DFT results

At the PBEsol level, MgZn4O5 (R3m) (under biaxial strain of +2% in the (10-10) plane, other dimensions fixed) shows a mean nearest-neighbour distance of 1.996 Å, a shortest Zn–neighbor distance in the first coordination shell of 1.997 Å and a distance from zinc to the furthest atom in its first coordination sphere of 2.009 Å.

According to PBEsol, cubic strontium ferrate(IV) (using the BaFeO3 cell parameters) has a mean nearest-neighbour distance of 2.114 Å and an average of the 12 shortest interatomic distances from the Sr site of 2.761 Å.

At the PBEsol level, Ba2ZrTiO6 (P4/mmm) (under biaxial strain of +1% in the (100) plane, other dimensions fixed) shows a mean nearest-neighbour distance of 2.186 Å, a shortest O–neighbor distance in the first coordination shell of 1.958 Å and a distance from oxygen to the furthest atom in its first coordination sphere of 2.153 Å.

At the PBEsol level, PtRu3 (R-3m) (using the PtNi3 cell parameters) shows a mean nearest-neighbour distance of 2.506 Å and an average of the 12 shortest interatomic distances from the Ru site of 2.556 Å.

At the PBEsol level, InAlO3 (R3c) (using the InGaO3 cell parameters) shows a mean nearest-neighbour distance of 1.977 Å and an average of the 6 shortest interatomic distances from the Al site of 2.000 Å.

According to PBE, Hf5NbC3N3 (P3m1) (using the Ti5NbC3N3 cell parameters) has a mean nearest-neighbour distance of 2.156 Å and an average of the 6 shortest interatomic distances from the Hf site of 2.166 Å.

At the r2SCAN level, a sheet of HfSn2S5Se (under an in-plane biaxial strain of -1.5%) shows a mean nearest-neighbour distance of 2.555 Å, a vertical distance between the top and bottom atoms of 3.162 Å, a shortest Se–neighbor distance in the first coordination shell of 2.645 Å and a distance from selenium to the furthest atom in its first coordination sphere of 2.737 Å.

According to PBE, In3GaBi4 (Cm) (using the In3GaSb4 cell parameters) has a mean nearest-neighbour distance of 2.789 Å and an average of the 4 shortest interatomic distances from the Bi site of 2.831 Å.

At the PBEsol level, Cd2ZnSeTe2 (P3m1) (under biaxial strain of +1.5% in the (0001) plane, other dimensions fixed) shows a mean nearest-neighbour distance of 2.662 Å, a shortest Zn–neighbor distance in the first coordination shell of 2.642 Å and a distance from zinc to the furthest atom in its first coordination sphere of 2.697 Å.

At the PBE level, Sr2MgWO6 (I4/m) (-3.6% biaxial strain in the (001) plane, other dimensions held) shows a mean nearest-neighbour distance of 2.052 Å, a shortest W–neighbor distance in the first coordination shell of 1.908 Å and a distance from tungsten to the furthest atom in its first coordination sphere of 1.942 Å.

According to rev-vdW-DF2, SnReSe4 (P-6m2) (+2.4% shear strain between [11-20] and [1-100]) has a mean nearest-neighbour distance of 2.643 Å, a shortest Re–neighbor distance in the first coordination shell of 2.559 Å and a distance from rhenium to the furthest atom in its first coordination sphere of 2.574 Å.

According to PBEsol, a sheet of WSSe has a mean nearest-neighbour distance of 2.455 Å, a vertical distance between the top and bottom atoms of 3.344 Å, a unit cell dimension a of 3.170 Å and an average of the 6 shortest interatomic distances from the W site of 2.481 Å.

At the PBEsol level, α-copper indium selenide (under biaxial strain of +3% in the (001) plane, other dimensions fixed) shows a mean nearest-neighbour distance of 2.503 Å, a shortest In–neighbor distance in the first coordination shell of 2.665 Å and a distance from indium to the furthest atom in its first coordination sphere of 2.665 Å.

According to PBEsol, CoF2 (P42/mnm) (on the lattice of MnF2) has a mean nearest-neighbour distance of 2.116 Å and an average of the 6 shortest interatomic distances from the Co site of 2.117 Å.

At the PBEsol level, a sheet of Re2Se3S (under an in-plane biaxial strain of +1.5%) shows a mean nearest-neighbour distance of 2.428 Å, a vertical distance between the top and bottom atoms of 3.567 Å, a shortest Se–neighbor distance in the first coordination shell of 2.429 Å and a distance from selenium to the furthest atom in its first coordination sphere of 2.638 Å.

At the LDA level, TiW2HfSi4 (Pmm2) (under biaxial strain of +2.4% in the (001) plane, other dimensions fixed) shows a mean nearest-neighbour distance of 2.611 Å, a shortest Hf–neighbor distance in the first coordination shell of 2.756 Å and a distance from hafnium to the furthest atom in its first coordination sphere of 3.040 Å.

At the LDA level, Pb2AlNbO6 (Pmm2) (using the Pb2ScNbO6 cell parameters) shows a mean nearest-neighbour distance of 2.015 Å and an average of the 6 shortest interatomic distances from the Al site of 2.030 Å.

At the PBE level, Sr2RuTiO6 (P4/mmm) (under biaxial strain of +1.6% in the (001) plane, other dimensions fixed) shows a mean nearest-neighbour distance of 2.142 Å, a shortest Sr–neighbor distance in the first coordination shell of 2.789 Å and a distance from strontium to the furthest atom in its first coordination sphere of 2.846 Å.

According to r2SCAN, a sheet of Hf3S4Se2 (under an in-plane biaxial strain of +0.75%) has a mean nearest-neighbour distance of 2.570 Å, a vertical distance between the top and bottom atoms of 2.999 Å, a shortest S–neighbor distance in the first coordination shell of 2.539 Å and a distance from sulfur to the furthest atom in its first coordination sphere of 2.560 Å.

At the PBEsol level, zinc metasilicate (ZnSiO3) (Cm) (under biaxial strain of +2% in the (001) plane, other dimensions fixed) shows a mean nearest-neighbour distance of 1.753 Å, a shortest Zn–neighbor distance in the first coordination shell of 1.841 Å and a distance from zinc to the furthest atom in its first coordination sphere of 2.175 Å.

At the PBEsol level, YFe2 (P6_3/mmc) (under biaxial strain of +2.25% in the (0001) plane, other dimensions fixed) shows a mean nearest-neighbour distance of 2.675 Å, a shortest Y–neighbor distance in the first coordination shell of 2.973 Å and a distance from yttrium to the furthest atom in its first coordination sphere of 3.151 Å.

At the PBEsol level, In2AlAs3 (P3m1) (-3.6% uniaxial strain along [11-20], other dimensions held) shows a mean nearest-neighbour distance of 2.509 Å, a shortest In–neighbor distance in the first coordination shell of 2.567 Å and a distance from indium to the furthest atom in its first coordination sphere of 2.616 Å.

According to r2SCAN, luzonite-type Ga3AlAs4 (under biaxial strain of +2.4% in the (001) plane, other dimensions fixed) has a mean nearest-neighbour distance of 2.497 Å, a shortest Ga–neighbor distance in the first coordination shell of 2.500 Å and a distance from gallium to the furthest atom in its first coordination sphere of 2.501 Å.

According to PBEsol, SnGe9 (R3m) (-3.6% strain along the [1-100] axis, no transverse cell relaxation) has a mean nearest-neighbour distance of 2.443 Å, a shortest Ge–neighbor distance in the first coordination shell of 2.429 Å and a distance from germanium to the furthest atom in its first coordination sphere of 2.621 Å.